{"formula": "freestanding ZrO2 membrane with (111) faces and 5 cation layers, derived from the cubic Fm-3m polymorph", "case": "substitutional NH on O sites, 2 per side per 45 Å² cell", "xc": "PBEsol on r²SCAN+rVV10 geometries", "remark": "not checked against measurements; the film left that phase as it relaxed, and what it became depends on the search", "surface excess energy per unit area, averaged over the top and bottom surfaces and referenced to the crystal and free NH3 and H2O at 0 K [J/m^2]": 1.604, "energy above the monoclinic bulk (space group P21/c), with NH3 and H2O referenced to the free molecules at 0 K [meV per cation]": 590.8}